[PBEsol] fluorite CoSi2 Σ3 (112)[1-10] symmetric tilt grain boundary with Cl replacing Co, with 0.96 solute atoms per square nanometre (remark: not checked against measurements): minimum E_seg with respect to an equivalent bulk CoSi2 site (negative if bound) = -0.46 eV